DFT results

HSE06 ΔSCF on r²SCAN geometries run on amorphous In-Ga mixed oxide with a molar In-to-Ga ratio of 1:2, O atom (neighbours Ga at 1.87 Å (which has 4 O), Ga at 1.88 Å (4 O), Ga at 1.91 Å (4 O)), undefected host, quenched structure no. 5 (remark: not checked against measurements; a learned potential made the glass) finished: EB(O 1s) − ⟨EB(O 1s, defect-free film)⟩ = 0.63 eV
r²SCAN ΔSCF run on amorphous Ga-Zn mixed oxide with a molar Ga-to-Zn ratio of 5:1, O atom (neighbours Ga at 1.84 Å (which has 4 O), Ga at 1.90 Å (5 O), Ga at 1.94 Å (4 O); 1.95 Å from the defect) at an O vacancy with one H 4.0 Å away (charge +1; as H on metal; the missing O was bonded to 3 Ga; the metals nearest to the vacant site are Ga at 1.7 Å, Ga at 2.1 Å, Ga at 2.4 Å, Ga at 3.0 Å and Ga at 3.4 Å) (remark: not checked against measurements; a learned potential made the glass; includes a lasting rearrangement of the glass; without the cell's charged background, about 0.2 eV higher per unit of positive charge) finished: EB(O 1s) − ⟨EB(O 1s, defect-free film)⟩ = 0.25 eV
HSE06 ΔSCF on r²SCAN geometries run on amorphous oxide with a metal composition of In:Ga:Zn = 3:1:1, O atom (of a hydroxyl; neighbours In at 2.18 Å (which has 6 O), In at 2.21 Å (6 O), In at 2.44 Å (6 O); H at 0.994 Å; 0.99 Å from the defect) at interstitial H (charge +1; as a hydroxyl; nearest metals Zn at 2.2 Å, In at 2.4 Å, In at 2.6 Å, Ga at 2.6 Å and In at 2.9 Å) (remark: a learned potential made the glass; without the cell's charged background, about 0.2 eV higher per unit of positive charge) finished: EB(O 1s) − ⟨EB(O 1s, defect-free film)⟩ = 1.15 eV
PBEsol ΔSCF on HSE06 geometries run on amorphous Al2O3 on amorphous InGaZn4O7, O atom (bonded to 3 Al at 1.77 to 1.92 Å; 5.0 Å into the amorphous Al2O3 from the interface) in a stack (remark: atoms' shifts narrowly missed their lab check; one small model of the interface) finished: O 1s CLS vs. mean BE inside a-Al2O3 = -0.34 eV, O 1s BE shift due to initial-state effects, relative to the average BE inside the a-Al2O3 layer = -0.37 eV, total minus initial-state O 1s core-level shift (both relative to the mean line inside the amorphous Al2O3) = 0.03 eV